DFT results

transition-state theory on r2SCAN+rVV10 (no better than guessing on published processes) predicts that the initial uptake of MoO2Cl2 after the inhibitor (dimethylamino)trimethylsilane (100 Pa; a full layer wherever it stays) on bare Mo(110) versus methylated amorphous SiO2 (a model of SiOCH), with 2.8 Si-CH3 and 1.4 OH per nm² (precursor at 10 Pa) (remark: this method missed its lab check on sticking probabilities; first steps on ideal surfaces, not a film's selectivity; one patch of a glass that a learned potential made; the slab may have a lower form; this approach missed its lab check on selectivity; uptake on Mo(110) may be too high) has a log10 of the uptake rate on Mo(110) over that on SiOCH (250 °C) of 10.1, a log10 of the uptake rate on Mo(110) over that on SiOCH (400 °C) of 8.8 and a log10 of the uptake rate on Mo(110) over that on SiOCH (550 °C) of 7.9.